DFT results

crystal; symmetry; case; functional; DOS within ~0.4 eV of EF [states/eV per atom]; maximum local spin moment [μB]
W-Cr-Ni compound WCrNi₆; Pmm2, No. 25; +1% uniaxial deformation along [010]; vdW-DF2; 0.947; 1.333